First-principles data

Q: What does DFT-PBEsol give for hexagonal YTaB4 (P6/mmm)?
A: The DOS within ~0.2 eV of E_F is 0.146 states/eV per atom, the arithmetic mean of the Voigt and Reuss shear moduli is 228.1 GPa, the Hill Young's modulus E_H is 518.2 GPa, the second-order elastic constant C11 is 561.7 GPa, the second-order elastic constant C12 is 47.83 GPa and the second-order elastic constant C13 is 123.0 GPa.

Q: What does SG4 give for VPdSi2 (P4/mmm)?
A: The resistivity–mean free path product in the basal plane is 7.408 10⁻¹⁶ Ω m² and the ρ_0λ along c is 10.52 10⁻¹⁶ Ω m².

Q: What does PET-MAD-S 1.6 (machine-learned potential) give for rhombohedral ordered Cd0.4Mg0.6S0.4Te0.6 (R3m) ((0001) biaxial strain, ε_∥ = +2%, ε_⊥ = 0)?
A: The lowest zone-center optical phonon frequency (negative if imaginary) is 23.12 cm⁻¹.

Task: estimate the DFT-PBEsol result for VMoP2 (Imm2).
Answer: DOS within ~0.2 eV of E_F 0.526 states/eV per atom, ⟨v_F⟩ 3.742 10⁵ m/s, arithmetic mean of the Voigt and Reuss shear moduli 128.8 GPa, Hill Young's modulus E_H 322.5 GPa, direction-averaged Drude plasma frequency 4.059 eV and ρ_0λ averaged over transport directions 12.64 10⁻¹⁶ Ω m²

Q: What does DFT (r2SCAN) give for tetragonal calcium nickel nitride (P42/mmc)?
A: The DOS within ~0.2 eV of E_F is 0.450 states/eV per atom.

Task: estimate the DD-PBE0 result for orthorhombic PbTi2SnO6 (Amm2).
Answer: calculated E_g^dir 2.577 eV

Task: estimate the PBE0 result for trigonal In4Al2PBi5 (P3m1) (cell parameters taken from In4Al2PSb5) (remark: doubtful).
Answer: calculated E_g^dir 0.187 eV

Q: What does DFT-PBEsol give for monoclinic ordered In0.75Ga0.25P0.5Sb0.5 (Cm) (at 1 GPa)?
A: The volume per atom is 27.7 Å³/atom.